Simulation summary

At the PET-OMAD-S (machine-learned potential) level, SnGeSi2O8 (space group Immm) shows a K_0 of 245 GPa.